Simulation summary

(100)-oriented tetragonal VW8 surface (I4/mmm, #139), 9.4 Å thick film
functional: PBEsol
calculated band gap: 0.00 eV

(001)-oriented tetragonal CdGeK2Se4 surface (I-42m, #121), 16.9 Å thick film
functional: optPBE-vdW
remark: doubtful: the gap is so narrow that the bands may be crossed or inverted
calculated smallest direct gap: 0.017 eV

UCuBi2 (P4/nmm)
functional: WC
remark: not the ground state
density of states within about 0.2 eV of the Fermi level: 2.029 states/eV per atom
spin polarisation near the Fermi level: 85.14 %
largest spin moment on one atom: 2.200 μB

monoclinic NbSe4Zr (P2/m, #10), 2D slab, 2-layer
functional: rev-vdW-DF2
work function: 5.28 eV

Cu2O (Pn-3m), Be substituting for Cu, 12.5% Be
functional: r2SCAN
mean distance from the doped site to its 2 nearest neighbours: 1.539 Å
change in volume per atom: -7.500 %

orthorhombic MoNbW2 (Immm, #71)
functional: HSE06
remark: doubtful: it includes the strain energy of another functional's geometry
formation energy: -0.09 eV per atom

monoclinic Ba2HfS8SnSr2 (Pm, #6)
functional: HSE12s
calculated band gap: 3.47 eV

tetragonal CrFe2Ta4V (P4/mmm, #123)
functional: PBEsol
density of states within about 0.4 eV of the Fermi level: 0.788 states/eV per atom
spin polarisation near the Fermi level: 6.49 %
largest spin moment on one atom: 0.465 μB
energy of mixing from Ta2CrFe and Ta2VFe in the Pm-3m structure: 8.780 meV/atom

Sc3TiIr4 (P4/mmm), (110) surface, 8.7 Å film
functional: BLYP
remark: doubtful: it includes the strain energy of another functional's geometry
surface energy: 1.45 J/m²

(0001)-oriented C40 Si2Ti surface (P6222, #180), 8.7 Å thick film
functional: PBEsol
surface energy: 2.02 J/m²

monoclinic AlIn5NP5 (Cm, #8), Va_P^{×} (site 3 of 5), 24-atom host supercell
functional: PBEsol
remark: doubtful: it relaxed to a cell whose proportions differ from the given one's by over 8%
calculated gap between filled and empty levels: 0.000 eV

Sc5Ru (P-1)
functional: PET-OMat-S (machine-learned potential)
shear modulus (Hill average): 30.08 GPa
Young's modulus (Hill average): 77.53 GPa
Poisson's ratio (Hill average): 0.289
longitudinal speed of sound in a polycrystal: 4.984 km/s
transverse speed of sound in a polycrystal: 2.716 km/s
elastic Debye temperature: 321.3 K